Calculated properties

Q: What does r²SCAN give for Eu1 Gd3 S4 (Pmmm, No. 47)?
A: The E_form is -2.3 eV atom⁻¹.

Q: What does r²SCAN, at 300 K with vibrations give for NaSrCu (P-3m1)?
A: The V(300 K) from r2SCAN with phonon contributions is 36.31 Å3/atom.